Formula & Space group & Case & Method & Computed energy gap [eV] \\
\hline
cubic AgRu2W & Fm-3m & - & GGA-PBE & 0.00 \\
trigonal ZnMgSSe & P3m1 & at 3 GPa & HSE06@PBE & 2.88 \\